First-principles data

gaseous CF3OH, name: trifluoromethanol by binary-encounter-Bethe (BEB) theory on G0W0 levels//ωB97X-D3(BJ) (remark: not checked against measurements) => total electron impact ionisation cross-section at 15 eV 0.0361 Å², total electron impact ionisation cross-section at 20 eV 0.740 Å², total electron impact ionisation cross-section at 30 eV 2.72 Å², total electron impact ionisation cross-section at 50 eV 5.09 Å², total electron impact ionisation cross-section at 70 eV 6.16 Å², total electron impact ionisation cross-section at 100 eV 6.70 Å²
gaseous IrO2, name: iridium dioxide by binary-encounter-Bethe (BEB) theory on Hartree-Fock orbitals with an ωB97M-V threshold (remark: not checked against measurements; its ionization threshold is unsure) => total electron impact ionisation cross-section at 15 eV 0.573 Å², total electron impact ionisation cross-section at 20 eV 1.95 Å²
gaseous AsO2Cl, name: chlorodioxoarsenic by binary-encounter-Bethe (BEB) theory on G0W0 levels//ωB97X-D3(BJ) (remark: not checked against measurements) => total electron impact ionisation cross-section at 15 eV 0.618 Å², total electron impact ionisation cross-section at 20 eV 2.58 Å², total electron impact ionisation cross-section at 30 eV 5.50 Å², total electron impact ionisation cross-section at 50 eV 8.22 Å², total electron impact ionisation cross-section at 70 eV 8.99 Å², total electron impact ionisation cross-section at 100 eV 8.98 Å²
gaseous TaF4(OiPr), name: tetrafluoro(isopropoxo)tantalum by binary-encounter-Bethe (BEB) theory on G0W0 levels//ωB97X-D3(BJ) (remark: not checked against measurements) => total electron impact ionisation cross-section at 15 eV 0.506 Å², total electron impact ionisation cross-section at 20 eV 3.72 Å², total electron impact ionisation cross-section at 30 eV 9.45 Å², total electron impact ionisation cross-section at 50 eV 15.1 Å², total electron impact ionisation cross-section at 70 eV 17.2 Å², total electron impact ionisation cross-section at 100 eV 17.9 Å²